DFT results

When a shorted capacitor of tetragonal (P4mm) PbTiO3 (001) between Pt(001) electrodes (17 cation planes thick, ending in TiO2, fcc Pt strained to fit the film, abrupt single-domain model, with Nb in place of all the outermost cations at its top interface) is calculated with RPBE on r²SCAN+rVV10 geometries (remark: not checked against measurements; such voltages were far off in lab checks, mostly with the wrong sign), the top-minus-bottom electron barrier asymmetry at D = 0, expressed as a voltage is -0.14 V. We ran RPBE on r²SCAN+rVV10 geometries on an MFM capacitor at V = 0 (film: Pca21 Hf₀.₅Zr₀.₅O₂ (001), both electrodes: Mo (110)) (8 cation planes thick, ordered alloy, bcc Mo strained to fit the film, abrupt single-domain model, polarization counted from cubic fluorite, with 1/2 O added for each outermost cation at its top interface) (remark: not checked against measurements; such voltages were far off in lab checks, mostly with the wrong sign) and found that its top-minus-bottom electron barrier asymmetry at D = 0, expressed as a voltage is -0.03 V. When a shorted capacitor of polar (Pca21) Hf0.5Zr0.5O2 (111) between Ru(0001) electrodes (6 cation planes thick, ordered alloy, hcp Ru strained to fit the film, abrupt single-domain model, polarization counted from cubic fluorite, with 1 O added for each outermost cation at its top interface) is calculated with LDA on r²SCAN+rVV10 geometries (remark: not checked against measurements; such voltages were far off in lab checks, mostly with the wrong sign), the top-minus-bottom electron barrier asymmetry at D = 0, expressed as a voltage is 0.55 V. When a wurtzite Al₀.₆₇Sc₀.₃₃N(0001) capacitor with short-circuited Al(111) electrodes (8 cation planes thick, ordered alloy with zigzag chains of the rarer cation, fcc Al strained to fit the film, abrupt single-domain model, with 1/3 F added for each outermost cation at its top interface) is calculated with PBEsol on r²SCAN+rVV10 geometries (remark: not checked against measurements; an electrode reconstructed; such voltages were far off in lab checks, mostly with the wrong sign), the top-minus-bottom electron barrier asymmetry at D = 0, expressed as a voltage is 0.29 V.